DFT results

Q: What does PBE give for Ca2WN2 [#12]?
A: The shortest interatomic distance is 1.884 Å.

Q: What does PBEsol give for a zirconium dopant on a titanium site (Zr_Ti) in Ag2CdTiO4 [#164] (1/4 substitution)?
A: The lattice constant a is 3.175 Å, the unit-cell parameter c is 12.63 Å, the average bond length at the dopant site (6 nearest neighbors) is 2.111 Å and the per-atom volume change ΔV/V0 is 2.797 %.

Task: estimate the r2SCAN result for the (100) surface of LaFeSi [P4/nmm] (10.1 Å film) (remark: doubtful).
Answer: mean density of states in a window of roughly ±0.2 eV centred on EF 0.986 states/eV per atom

Q: What does WC give for the CoTiO3(0001) surface [#148] (13.8 Å slab)?
A: The mean density of states in a window of roughly ±0.2 eV centred on EF is 0.644 states/eV per atom, the degree of spin polarisation around EF is -100 % and the maximum local spin moment is 2.501 μ_B.

Task: estimate the PBEsol result for CuAu-ordered InGaSb2 [#115].
Answer: mixing enthalpy with respect to F-43m InSb and F-43m GaSb 15.06 meV per atom

Task: estimate the PW91 result for a (100) film of InGaAlAs3 (about 8 Å thick ({100} on the underlying tetragonal axes), with P for the outermost As).
Answer: conduction band minimum below the vacuum level 4.17 eV

Q: What does LDA give for the neutral rubidium self-interstitial (Rb_i) in rock-salt RbBr [#225] (periodic cell with 32 atoms) (remark: doubtful)?
A: The total spin magnetic moment of the cell is 0.019 μ_B and the maximum local spin moment is 0.000 μ_B.

Q: What does r2SCAN give for Sb substituting for Cd in a sheet of CdCl2 (25% Sb)?
A: The conduction band minimum below the vacuum level is 4.32 eV.